DFT results

According to r2SCAN+rVV10, Cs2AuICl6 (I4/mmm) has a ΔH_f of -1.21 eV per atom.
According to r2SCAN+rVV10, rhombohedral rubidium lithium gallium chloride RbLiGa2Cl8 (R-3, No. 148) has a ΔH_f of -1.74 eV per atom.
At the DFT (r2SCAN) level, orthorhombic magnesium rhodium silicide MgRhSi2 (Cmcm, No. 63) shows a ΔH_f of -0.52 eV per atom.
According to DFT (r2SCAN), tetragonal Ti2Fe2Ru2GaAl (P-4m2, No. 115) has a ΔH_f of -0.50 eV per atom.